Crystal & Symmetry & System & Functional & Remark & Result & lab value \\
\hline
In$_3$Co (111) & P4$_2$/mnm & terminated by half a plane of In, with In beneath & r2SCAN & - & azimuthally averaged tensile surface stress 1.7 N/m & - \\
Ba3SnTeS4 & Cmcm & Sn on Ba's site, site 4c at 0 0.05 0.25 & r²SCAN+rVV10 with HSE06 band edges & further charges may be stable; From another starting structure this defect rearranged the whole cell, so a lower form exists, its energies are upper limits, and its levels may be wrong & 300 K emission peak width (FWHM) for capture of a CBM electron by the +1 charge state 0.42 eV & - \\
(Gd$_x$La$_{1-x}$)$_2$Sn$_2$O$_7$ (x = 0.625) & Fd$\bar{3}$m & random substitutional alloy & r2SCAN & - & mean absolute spin magnetic moment within Gd atomic spheres 6.85 Bohr magnetons & - \\
MgSb$_2$O$_6$ (100) & P4$_2$/mnm & terminated by 3 O, with MgSb$_2$ beneath, from the bulk band edges & HSE06 & - & conduction band minimum below the vacuum level 6.32 eV & - \\
CrSr$_2$N$_3$ & P$\bar{1}$ & P atom occupying a N lattice site (P$_{N}$), Wyckoff position 2i (0.13, 0.35, 0.74) & r²SCAN with HSE06 band edges & - & (0/−) thermodynamic transition level above the valence band edge 1.49 eV; (0/−) thermodynamic transition level below the conduction band edge 0.46 eV & - \\
In$_5$AgLa (001) & P4/mmm & terminated by half a plane of Ag, with 2 In beneath & r2SCAN & - & specific surface energy 0.74 J m-2 & - \\
CdS (10$\bar{1}$4) & R3m & Cd-terminated, with S beneath, from the bulk band edges & r²SCAN+rVV10 & - & IP 6.61 eV & CdS (P63mc): ionisation energy 7.21 eV \\
YDyO3 & Ia-3 & random alloy & HSE06 & 4f levels left out & computed direct band gap 5.63 eV; computed bandgap bowing coefficient b 0.01 eV & - \\